{"formula": "In2AgPSe2", "sg": "I-4m2", "xc": "r2SCAN+rVV10", "averaged Ag self-IFC [N/m]": 51, "averaged In self-IFC [N/m]": 140, "averaged P self-IFC [N/m]": 166, "averaged Se self-IFC [N/m]": 119}
{"formula": "Au2IrMg8", "sg": "C2/m", "case": "193Ir Mössbauer parameters", "xc": "r²SCAN", "nuclear quadrupole splitting of Ir [mm/s]": -1.16, "V_zz(Ir) [×10²¹ V/m²]": -7.41, "EFG asymmetry parameter η at the Ir site": 0.33}
{"formula": "chalcopyrite CdGeAs2", "sg": "I-42d", "case": "O on As's site", "xc": "HSE", "remark": "further charges may be stable", "(-1/+1) transition level above the valence band [eV]": 0.46, "(-1/+1) transition level below the conduction band [eV]": 0.06}
{"formula": "Ga2GeO5", "sg": "Cmcm", "case": "Ga_i, growth conditions giving the lowest defect formation energy", "xc": "r2SCAN with HSE06 band edges", "formation energy in the +1 charge state with the Fermi level at the valence band maximum [eV]": -0.41}
{"formula": "Fe8Ta3Hf", "sg": "R3m", "xc": "r2SCAN + spin-orbit coupling", "MAE per unit volume [MJ/m³]": -2.25, "magnetocrystalline energy [meV per magnetic atom]": -0.29}
{"formula": "CoLu3", "sg": "Pnma", "xc": "r2SCAN + spin-orbit coupling", "MAE per unit volume [MJ/m³]": 0.23, "magnetocrystalline energy [meV per magnetic atom]": 0.13}
{"formula": "Cd2HgTe2Se", "sg": "Cmc21", "xc": "r2SCAN+rVV10", "1D u_rms(Hg) at 0 K [angstrom]": 0.049, "1D u_rms(Cd) at 0 K [angstrom]": 0.050, "1D u_rms(Te) at 0 K [angstrom]": 0.043, "1D u_rms(Se) at 0 K [angstrom]": 0.047}
{"formula": "MgIr2Si2", "sg": "I4/mmm", "case": "193Ir Mössbauer spectrum", "xc": "r²SCAN", "nuclear quadrupole splitting of Ir [mm/s]": 0.92, "V_zz(Ir) [×10²¹ V/m²]": 5.97, "EFG asymmetry parameter η at the Ir site": 0.00}
{"formula": "a-Sc0.9Ta0.1O1.6 gate dielectric on GaN", "xc": "r²SCAN", "remark": "a learned potential made the glass", "gate dielectric density [g/cm3]": 4.354, "relative permittivity of the insulating film at optical frequencies": 4.284}
{"formula": "TlAuK2O", "sg": "P21/m", "xc": "r2SCAN+rVV10 shifted to the HSE06 gap", "refractive index at a wavelength of 589 nm": 2.33}
{"formula": "IrTaY", "sg": "Imma", "xc": "r²SCAN", "V_zz(Ir) [×10²¹ V/m²]": -8.72, "EFG asymmetry parameter η at the Ir site": 0.53, "Ir NQCC (absolute value) [MHz]": 172, "highest Ir NQR frequency [MHz]": 89.9}
{"formula": "Nb2TiBa3O9", "sg": "P-3m1", "xc": "r2SCAN+U", "1D u_rms(Ba) at 298 K [angstrom]": 0.073, "1D u_rms(Ti) at 298 K [angstrom]": 0.059, "1D u_rms(Nb) at 298 K [angstrom]": 0.052, "1D u_rms(O) at 298 K [angstrom]": 0.075}
{"formula": "Ga2ZnCuIr2Zr3", "sg": "Amm2", "xc": "r²SCAN", "V_zz(Ir) [×10²¹ V/m²]": 41.2, "EFG asymmetry parameter η at the Ir site": 0.11, "Ir NQCC (absolute value) [MHz]": 813, "highest Ir NQR frequency [MHz]": 408}
{"formula": "Bi2In6Ir", "sg": "Amm2", "case": "193Ir Mössbauer parameters", "xc": "r2SCAN+rVV10", "nuclear quadrupole splitting of Ir [mm/s]": -0.44, "V_zz(Ir) [×10²¹ V/m²]": -2.77, "EFG asymmetry parameter η at the Ir site": 0.39}
{"formula": "SnCa2O2S2", "sg": "C2/m", "case": "valence-band holes", "xc": "HSE06 + spin-orbit coupling", "absolute Seebeck coefficient S(T = 900 K) at doping level N = 1e+18 cm⁻³ [μV K⁻¹]": 791, "absolute Seebeck coefficient S(T = 900 K) at doping level N = 1e+19 cm⁻³ [μV K⁻¹]": 593, "absolute Seebeck coefficient S(T = 900 K) at doping level N = 1e+20 cm⁻³ [μV K⁻¹]": 395, "absolute Seebeck coefficient S(T = 900 K) at doping level N = 1e+21 cm⁻³ [μV K⁻¹]": 205}
{"formula": "AuSi", "sg": "C2/m", "xc": "r²SCAN", "V_zz(Au) [×10²¹ V/m²]": 47.5, "EFG asymmetry parameter η at the Au site": 0.19, "Au NQCC (absolute value) [MHz]": 628, "highest Au NQR frequency [MHz]": 316}
{"formula": "Bi8Au2Rh", "sg": "C2/m", "xc": "r2SCAN+rVV10", "V_zz(Au) [×10²¹ V/m²]": -13.9, "EFG asymmetry parameter η at the Au site": 0.33, "Au NQCC (absolute value) [MHz]": 184, "highest Au NQR frequency [MHz]": 93.6}
{"formula": "Cu3Pt5", "sg": "R-3m", "xc": "r²SCAN", "smallest principal Drude plasma energy ħω_p [eV]": 5.71, "lowest volume plasmon energy E_p [eV]": 21.54, "hyperbolic spectral bandwidth Δ(ħω) [eV]": 0.00}
{"formula": "MnCoRh4Ga2", "sg": "P4/mmm", "xc": "r²SCAN", "manganese 3d density of states at the Fermi energy per eV per manganese atom": 0.16, "cobalt 3d density of states at the Fermi energy per eV per cobalt atom": 0.55, "rhodium 4d density of states at the Fermi energy per eV per rhodium atom": 0.26, "gallium 4s density of states at the Fermi energy per eV per gallium atom": 0.017, "gallium 4p density of states at the Fermi energy per eV per gallium atom": 0.096}
{"formula": "Tl2K2Te2S", "sg": "C2/m", "xc": "r2SCAN+rVV10", "EFG asymmetry parameter η at the Te site": 0.11}
{"formula": "elpasolite-type N2H8NaInF6", "case": "valence-band holes", "xc": "HSE06 + spin-orbit coupling", "remark": "The holes are so heavy that they may hop rather than move in bands, which the calculation assumes", "absolute Seebeck coefficient S(T = 300 K) at doping level N = 1e+18 cm⁻³ [μV K⁻¹]": 878, "absolute Seebeck coefficient S(T = 300 K) at doping level N = 1e+19 cm⁻³ [μV K⁻¹]": 680, "absolute Seebeck coefficient S(T = 300 K) at doping level N = 1e+20 cm⁻³ [μV K⁻¹]": 481, "absolute Seebeck coefficient S(T = 300 K) at doping level N = 1e+21 cm⁻³ [μV K⁻¹]": 285}
{"formula": "ZnCoSr", "sg": "Imma", "xc": "r2SCAN + spin-orbit coupling", "MAE per unit volume [MJ/m³]": 0.12, "magnetocrystalline energy [meV per magnetic atom]": 0.044, "magnetic anisotropy field H_K [T]": 1.3, "κ (magnetic hardness)": 1.66, "BH_max limit [kJ/m³]": 11}
{"formula": "CuPd3Co", "sg": "C2/m", "xc": "r2SCAN + spin-orbit coupling", "m_orb(Co) for M ∥ [−0.42 0 1] [Bohr magnetons]": 0.093, "m_orb(Co) for M ∥ [0.32 0 1] [Bohr magnetons]": 0.073}
{"formula": "MoPbNaF6", "sg": "P-31c", "xc": "r2SCAN + spin-orbit coupling", "MAE per unit volume [MJ/m³]": 0.31, "magnetocrystalline energy [meV per magnetic atom]": 0.28, "magnetic anisotropy field H_K [T]": 3.2, "κ (magnetic hardness)": 2.58, "BH_max limit [kJ/m³]": 12}